Calculated properties

Crystal & Case & Functional & Binding energy of the two layers [J/m²] \\
\hline
InGaSSe & sheet, two layers, parallel, Se over S & MACE-MPA-0+D3(BJ) (machine-learned potential) & 0.196 \\